{"formula": "copper", "sg": "Fm-3m", "case": "decohesion at a (111) layer of interstitial hydrogen atoms, H areal density 2.01 nm⁻², i.e. 1 per 9 in-plane primitive cells, uncharged cell, interlayer spacing 2.06 Å at the cut", "xc": "r2SCAN", "remark": "not checked against measurements", "W_sep(with H) − W_sep(pure) per H atom for rigid cleavage [eV]": -0.66, "peak tensile stress in unrelaxed cleavage [GPa]": 21.1, "relative change in peak traction with respect to the pure crystal [%]": -5.0}